Simulation summary

A neutral vacant Sb site in Sr2LaSbO6 (space group P21/c) (40-site supercell) was studied in MVS, where its cell spin magnetic moment equals 5.012 μ_B and its largest single-site spin moment (m_max) equals 0.652 μ_B.

Neutral antisite Ti on the Te sublattice (3-fold site) in titanium tin telluride Ti4SnTe8 (space group I-4m2) (26-site supercell) was studied in PBEsol (remark: doubtful: this method may have relaxed the cell to another structure than the given one), where its cell spin magnetic moment equals 4.997 μ_B and its largest single-site spin moment (m_max) equals 1.525 μ_B.

A C dopant on a N site (site 2 of 8) in ordered In0.25Al0.75N (space group Pm) (1 of 16 replaced) was studied in PBEsol (remark: doubtful), where its cell spin magnetic moment equals 0.333 μ_B and its largest single-site spin moment (m_max) equals 0.121 μ_B.

Within LDA, Pt substituting for Al in AlSb (space group F-43m) (1 in 27) (remark: doubtful) is found to have a cell spin magnetic moment of 0.000 μ_B and a largest single-site spin moment (m_max) of 0.000 μ_B.

A Sb dopant on a Ca site (8-fold site) in calcium iridium oxide Ca4IrO6 (space group R-3c) (1 of 16 replaced) was studied in PBEsol, where its cell spin magnetic moment equals 2.994 μ_B and its largest single-site spin moment (m_max) equals 0.377 μ_B.

A neutral vacant Al site (site 3 of 3) in scandium indium aluminum nitride Sc3InAl3N7 (space group Cm) (42-site supercell) was studied in PBEsol, where its cell spin magnetic moment equals 1.016 μ_B and its largest single-site spin moment (m_max) equals 0.172 μ_B.

Within SCAN+rVV10, a neutral vacant La site (site 1 of 2) in strontium lanthanum hafnium oxide SrLa2HfO6 (space group R3) (40-site supercell) is found to have a cell spin magnetic moment of 3 μ_B and a largest single-site spin moment (m_max) of 0.497 μ_B.

Within r2SCAN+D3(BJ)-ATM, a neutral F vacancy in Sr3SeF3 (space group R-3) (28-atom cell) is found to have a cell spin magnetic moment of 1 μ_B and a largest single-site spin moment (m_max) of 0.021 μ_B.